{"compound": "c-Si", "system": "substitutional Au atom next to vanadium in an interstitial position, charge -1, spin 3/2, about C3v symmetry, nucleus: V with 9 Si at 2.49 to 2.72 Å and 1 Au at 2.61 Å, part of the defect and with the most spin", "method": "PBEsol on HSE06 geometries", "remark": "transition-metal guests' couplings missed their lab check; sensitive to the k-mesh; rough, as it's sensitive to the k-mesh; the orbital term is left out, and may be large", "isotropic ⁵¹V hyperfine coupling a [MHz]": 8.72, "axial ⁵¹V hyperfine coupling b (A∥ = a + 2b) [MHz]": -9.44}
{"compound": "zinc-blende Si₀.₅Ge₀.₅", "system": "vanadium in an interstitial position, an ordered alloy, charge 0, spin 1/2, about C3v symmetry, nucleus: V with 4 Si at 2.42 to 2.53 Å and 6 Ge at 2.78 to 2.85 Å, part of the defect and with the most spin", "method": "DD-PBE0 on HSE06 geometries", "remark": "transition-metal guests' couplings missed their lab check; the ground state is unsure; the orbital term is left out, and may be large", "isotropic ⁵¹V hyperfine coupling a [MHz]": -68.9, "axial ⁵¹V hyperfine coupling b (A∥ = a + 2b) [MHz]": 36.6}